## TiNiCo2 in P4/mmm, no. 123
PBEsol results
unit-cell edge length a: 3.548 Å
c-axis lattice parameter: 3.539 Å
density ρ: 8.364 g/cm3
mean nearest-neighbour distance: 2.506 Å